We ran harmonic transition-state theory on RPBE//rev-vdW-DF2 on the reaction SiClF3* → SiF3* + Cl* on Si-terminated ZrSi2(021) (axes c < a < b) (remark: DFT didn't follow the whole path) and found that its 300 °C reverse rate constant per site at unit coverages, log10(k/s⁻¹) is -6.1 and its base-10 logarithm of the reactive sticking coefficient at 300 °C is -15.1. We ran harmonic transition-state theory on rev-vdW-DF2 on Al(CH3)3* → Al(CH3)2* + CH3* on Al/Ni-terminated NiAl(110) with 22.4 Ni/nm² preadsorbed (A = 0.94 nm²) (remark: this method missed its lab check on clean surfaces' barriers; an adsorbed state may be short-lived; the surface itself rearranges; the program warned about an electronic state; the layer rearranges into a lower form than its reference) and found that its 300 °C reverse rate constant per site at unit coverages, log10(k/s⁻¹) is 8.3. We ran harmonic transition-state theory on r²SCAN+rVV10//rev-vdW-DF2 on the surface reaction Al(CH3)3I* + Cu* → Al(CH3)2I* + Cu(CH3)* on θ-CuAl2(101) with a mixed Al/Cu surface termination (remark: the same calculation in rev-vdW-DF2 missed its lab check on barriers; an adsorbate has partly split; the saddle is only one stage's, and another may be higher; DFT didn't follow the whole path) and found that its 300 °C reverse rate constant per site at unit coverages, log10(k/s⁻¹) is 3.2. We ran harmonic transition-state theory on RPBE//rev-vdW-DF2 on the dissociation of adsorbed Al(CH3)2Cl into adsorbed Al(CH3)2 and Cl on Al/Co-terminated CoAl(110) with 14.3 preadsorbed Al atoms per nm² (A = 0.91 nm²) (remark: an adsorbed state may be short-lived; further bonds break past the saddle) and found that its 300 °C reverse rate constant per site at unit coverages, log10(k/s⁻¹) is 10.5. When the reaction Si2H6* → 2 SiH3* on Ni/Si-terminated NiSi(010) (axes b < a < c) is calculated with harmonic transition-state theory on RPBE//rev-vdW-DF2 (remark: a pose with a barely broken bond is lower), the 300 °C reverse rate constant per site at unit coverages, log10(k/s⁻¹) is 6.1. When the reaction Ru(cyclo[C(CH2CH2)CHCHCHCH])(EtCp)* → Ru(EtCp)* + cyclo[C(CH2CH2)CHCHCHCH]* on Al/Ru-terminated RuAl(110) is calculated with harmonic transition-state theory on r²SCAN+rVV10//rev-vdW-DF2 (remark: the same calculation in rev-vdW-DF2 missed its lab check on barriers; the slab's lower magnetic state isn't used), the 300 °C reverse rate constant per site at unit coverages, log10(k/s⁻¹) is 0.5. When HCOOH* → COOH* + H* on Rh(211) precovered with 9.4 CO/nm² (A = 1.07 nm²) is calculated with harmonic transition-state theory on optB88-vdW//rev-vdW-DF2 (remark: the same calculation in rev-vdW-DF2 missed its lab check on clean surfaces' barriers; the layer rearranges into a higher form than its reference, and a lower one may exist; the barrier may be too high, as the path starts above the reactants' lowest state), the 300 °C reverse rate constant per site at unit coverages, log10(k/s⁻¹) is 6.9. When the reaction Si2H6* → 2 SiH3* on Ni-terminated δ-Ni2Si(100) (axes b < a < c) precovered with 2.9 PF3 per nm² (A = 1.05 nm²) is calculated with harmonic transition-state theory on r²SCAN+rVV10//rev-vdW-DF2 (remark: the same calculation in rev-vdW-DF2 missed its lab check on clean surfaces' barriers; the layer rearranges into a higher form than its reference, and a lower one may exist; the barrier may be too high, as the path starts above the reactants' lowest state; the saddle has no imaginary mode on a rigid slab; the barrier may be too low, as DFT didn't follow the whole path; an earlier saddle may be higher), the 300 °C reverse rate constant per site at unit coverages, log10(k/s⁻¹) is -0.7. We ran harmonic transition-state theory on RPBE//rev-vdW-DF2 on the elementary step WCl5(ads) + Si(ads) → WCl4(ads) + SiCl(ads) on Si-terminated tetragonal WSi2(112) at a precoverage of 14.5 Si nm⁻² (A = 1.24 nm²) (remark: the surface itself rearranges; an adsorbed state may be short-lived; the layer rearranges into a lower form than its reference; the barrier may be too high, as the path starts above the reactants' lowest state; the search may have missed a lower arrangement of the layer; the path may rise further; only an estimate, as no saddle converged; further bonds break past the saddle) and found that its 300 °C reverse rate constant per site at unit coverages, log10(k/s⁻¹) is -12.7. We ran harmonic transition-state theory on RPBE//rev-vdW-DF2 on the reaction O2* → 2 O* on Ru(10-15) precovered with 2.2 tmm per nm² (1.35 nm² cell, tmm: trimethylenemethane) (remark: the layer rearranges into a lower form than its reference; counts from the reactant's rearranged layer; the search may have missed a lower arrangement of the layer; no saddle was found on the path) and found that its 300 °C reverse rate constant per site at unit coverages, log10(k/s⁻¹) is -16.3. When H2(ads) → 2 H(ads) on Al/Rh-terminated RhAl(110), N(CH3)2 precoverage 3.0 nm⁻² (A = 1.01 nm²) is calculated with harmonic transition-state theory on RPBE//rev-vdW-DF2, the 300 °C reverse rate constant per site at unit coverages, log10(k/s⁻¹) is 7.2 and the log10 γ (reaction probability per gas-phase collision with the surface, no blocking by the layer, 300 °C) is -0.6. When the reaction CuI* + Zn* → ZnI* + Cu* on Cu(111) is calculated with harmonic transition-state theory on rev-vdW-DF2 (remark: this method missed its lab check on barriers; an adsorbate has partly split; no saddle, and the path may rise further), the 300 °C reverse rate constant per site at unit coverages, log10(k/s⁻¹) is 12.2. We ran harmonic transition-state theory on rev-vdW-DF2 on Al(acac)(CH3)2(ads) → Al(acac)(CH3)(ads) + CH3(ads) on Ni(111) (acac: acetylacetonate) (remark: this method missed its lab check on barriers; DFT didn't follow the whole path) and found that its 300 °C reverse rate constant per site at unit coverages, log10(k/s⁻¹) is 4.4 and its base-10 logarithm of the reactive sticking coefficient at 300 °C is 0.0. When the reaction Si2H6* → SiH3SiH2* + H* on Ru/Si-terminated CsCl-type RuSi(110) precovered with 2.1 tmm per nm² (0.97 nm² cell, tmm: trimethylenemethane) is calculated with harmonic transition-state theory on optB88-vdW//rev-vdW-DF2 (remark: the same calculation in rev-vdW-DF2 missed its lab check on clean surfaces' barriers; a bond is so stretched that an adsorbate may be little more than its pieces), the 300 °C reverse rate constant per site at unit coverages, log10(k/s⁻¹) is 6.2. We ran harmonic transition-state theory on RPBE//rev-vdW-DF2 on the surface reaction CH2CHNCCH2_ads → CH2CNCCH2_ads + H_ads on CoSi2(110), Co/Si termination and found that its 300 °C reverse rate constant per site at unit coverages, log10(k/s⁻¹) is 8.0 and its base-10 logarithm of the reactive sticking coefficient at 300 °C is -0.4. When the reaction Si3H8* + I* → SiH3SiH2SiH2* + HI* on Mo/Si-terminated tetragonal MoSi2(110) is calculated with harmonic transition-state theory on r²SCAN+rVV10//rev-vdW-DF2 (remark: the same calculation in rev-vdW-DF2 missed its lab check on barriers; a bond is so stretched that an adsorbate may be little more than its pieces), the 300 °C reverse rate constant per site at unit coverages, log10(k/s⁻¹) is 10.9. When the dissociation of MoCl5* into MoCl4* and Cl* on the Si-terminated Mo3Si(110) surface precovered with 8.9 Si atoms/nm² (A = 1.35 nm²) is calculated with harmonic transition-state theory on RPBE//rev-vdW-DF2 (remark: further bonds break past the saddle), the 300 °C reverse rate constant per site at unit coverages, log10(k/s⁻¹) is 5.6 and the base-10 logarithm of the reactive sticking coefficient at 300 °C is 0.0. We ran harmonic transition-state theory on r²SCAN+rVV10//rev-vdW-DF2 on the reaction ZrBr* + H* → Zr* + HBr* on Al-terminated D023-ZrAl3(110) (remark: the same calculation in rev-vdW-DF2 missed its lab check on barriers) and found that its 300 °C reverse rate constant per site at unit coverages, log10(k/s⁻¹) is 12.8. When the dissociation of SiH2Cl2* into SiH2Cl* and Cl* on the Si-terminated NbSi2(10-12) surface precovered with 13.7 Si atoms/nm² (A = 1.53 nm²) is calculated with harmonic transition-state theory on r²SCAN+rVV10//rev-vdW-DF2 (remark: the same calculation in rev-vdW-DF2 missed its lab check on clean surfaces' barriers; the surface itself rearranges; the layer has a lower arrangement that the search missed), the 300 °C reverse rate constant per site at unit coverages, log10(k/s⁻¹) is -3.2. When the Br-transfer step from adsorbed SiBr2CH3 to the Mo(110) surface, SiBr2CH3* → SiBrCH3* + Br* is calculated with harmonic transition-state theory on RPBE//rev-vdW-DF2 (remark: further bonds break past the saddle), the 300 °C reverse rate constant per site at unit coverages, log10(k/s⁻¹) is -5.9. We ran harmonic transition-state theory on rev-vdW-DF2 on the surface reaction HCO_ads → CH_ads + O_ads on Ti5Si3(0001), Si/Ti termination (remark: this method missed its lab check on barriers; the program warned about an electronic state; an adsorbed atom has sunk below the surface) and found that its 300 °C reverse rate constant per site at unit coverages, log10(k/s⁻¹) is -13.1.